First-principles data

At the r2SCAN ΔSCF on r2SCAN+rVV10 geometries level, a Ga atom (in C2H6Ga; bonded to 2 C, and to 4 W of the surface) of the adsorbed product of the step GaMe3 → GaMe2* + Me* on bare W(110) (coverage 0.88 per nm²) (remark: not checked against measurements; the product may have lower forms) shows a work-function-corrected Ga 2p3/2 core-level shift relative to Ga bonded to 3 C in gaseous GaMe3 (adsorbate-free surface Φ added) of -2.15 eV, an initial-state part of the Ga 2p3/2 shift (relative to Ga bonded to 3 C in gaseous GaMe3, after adding the adsorbate-free surface's work function) of 1.17 eV and a final-state (screening) part of the Ga 2p3/2 shift (relative to Ga bonded to 3 C in gaseous GaMe3, after adding the adsorbate-free surface's work function) of -3.32 eV.
At the rev-vdW-DF2 on r2SCAN+rVV10 geometries level, Cr adatom on a free-standing 1H-MoSe2 monolayer with two neighbouring V_Se2 column vacancies, top and bottom Se missing in each (remark: not checked against measurements; assumes that the spin changes freely; leaving the opening costs more) shows an activation energy for penetration of the sheet from its lowest-energy site of 0.03 eV.
According to r2SCAN+rVV10, the etch step *RuCl2 + *Cl → RuCl3(g) (the Ru is an adatom, and takes Cl from the terrace) on (110) RuAl with 4.0 Cl nm⁻² on its terrace (surface area of 1.00 nm² per cell) (remark: not checked against measurements; its electronic state is in doubt; r2SCAN+rVV10's magnetism here may be an artefact; the open-shell product is less sure) has a net reaction energy after product desorption of 5.23 eV, an E_des of the gaseous product of 4.36 eV and a product desorption energy from the most stable adsorption geometry found of 4.72 eV.
At the RPBE//r2SCAN+rVV10 level, the reaction O-ZnEt* + O → O-ZnO* + Et (ligand's substitution by a radical; following O-H* + ZnEt2 → O-ZnEt* + C2H6; the grafted Zn is bonded to one O and one OH of the surface) on hydroxylated wurtzite ZnO(0001), OH_br density = 5.6 nm⁻² (br = bridging) (A = 1.08 nm² per surface cell) (remark: not checked against measurements; other bonds change too; the polar slab has an unscreened field) shows a ΔE_rxn from the separated reactants to the separated products of -1.54 eV.
According to ωB97M-V/C-PCM//B3LYP-D4, the oxidation of the Ge–Si bond in the SiGe cluster model GeH2(SiH3)-SiH3 by HO2⁻ in water (microsolvated by 4 additional H2O, c(etchant) = 1 mol/L, oxidation in multiple steps) (remark: this method missed its lab check) has a ΔG_RC relative to isolated reactants (T = 25 °C) of 24.7 kJ mol⁻¹, a G(TS1) − G(separated reactants) for Si–O formation at 25 °C of 31.1 kJ mol⁻¹, a G_rel of the first intermediate (uncleaved bond) at 25 °C, referenced to the free reactants of 11.1 kJ mol⁻¹, a free energy of the second transition state (Ge–Si bond breaking) relative to the isolated reactants at 25 °C of 36.7 kJ mol⁻¹, a G(INT2) − G(separated reactants) at 25 °C (bond cleaved, no new bond in its place) of 4.5 kJ mol⁻¹ and a Gibbs energy of the third transition state relative to the separated reactants (Ge-O forms, O-O breaks and H transfer, 25 °C) of 33.8 kJ/mol.
According to r2SCAN, an additional N atom in a-W4N (not ZPE-corrected, mean across cells) (remark: not checked against measurements; the glass itself settled at a site, which makes this unsure; the glass itself settled at a saddle, which makes this unsure; exchange with the host's own atoms wasn't searched, and may be easier; for H in metallic glasses such barriers are mostly above the measured ones; a learned potential made the glass) has an activation energy for diffusion of 2.17 eV.
At the r2SCAN level, the Cr_i defect in CaF2 (calcium fluoride) (Fm-3m, No. 225) (remark: a lower state may be missing) shows a Cr local moment for q = -3 (PAW sphere) of 3.70 μB and a Cr local moment for q = -4 (PAW sphere) of 3.68 μB.
According to HSE06, P on C's site next to Sc on Si's site in 4H-SiC (P63mc) (4H polytype, charge +1, spin 1/2, on the quasi-cubic site of C and the quasi-cubic site of Si, about Cs symmetry, nucleus: P with 3 Si at 2.14 to 2.16 Å and 1 Sc at 2.43 Å, part of the defect, 3.32 Å from the atom with the most spin) has a spin density integrated over the atom's Voronoi cell of 0.006 electrons, a local p-channel spin population (PAW-sphere projection) of 0.003 electrons and a N_d↑ − N_d↓ in the atom's PAW sphere of 0.001 electrons.
At the LAK on r2SCAN geometries level, an O atom (bonded to 3 Ga at 1.87 to 2.01 Å) in a-InGaO (In:Ga = 1:1) (pristine, quenched model 7) (remark: such values missed their lab check; a learned potential made the glass) shows a C_Q (e²qQ/h) of ¹⁷O of 4.85 MHz.
At the r2SCAN+rVV10 level, the reaction C2H4(g) → C2H4* (addition to dangling bonds; one C atom bonds to each site) at two top atoms that face each other across a trough (bare C and bare C) on otherwise hydrogen-terminated diamond(110) (A = 1.07 nm² per surface cell) (remark: not checked against measurements) shows a ΔE_ads before reaction (negative if bound) of -0.18 eV and a reaction energy relative to the separated reactants of -3.55 eV.
At the r2SCAN level, HfO2 in the orthorhombic Pbcn structure with 12.5% Al and 6.25% W substitution on the cation sublattice (fully relaxed, single Hf26Al4W2O64 SQS) (remark: not checked against measurements) shows a smallest pseudocubic lattice constant of 4.840 Å, a b_pc (a_pc ≤ b_pc ≤ c_pc) of 5.146 Å and a longest pseudocubic lattice constant of 5.680 Å.
At the r2SCAN+rVV10 level, the band of the Si-O stretch of OH bonded to Si (the higher in wavenumber of 2 such; one mode per cell) at the reacting site before the step Al-O-H* + Hf(NMe2)4 → Al-O-Hf(NMe2)3* + HNMe2 (earlier: AlMe3 monomer binds at O-H and loses Me as CH4, then H2O replaces the grafted group's Me with OH, releasing CH4 (twice)) on alpha-cristobalite SiO2 (101) surface carrying 4.9 × 10¹⁴ single silanols/cm² (in-plane cell area of 1.6 nm²) (remark: such values missed their lab check in r2SCAN+rVV10) shows a harm. freq. of 973 cm-1 and a harmonic wavenumber ν̃ of the deuterated analogue (D instead of H) of 972 cm-1.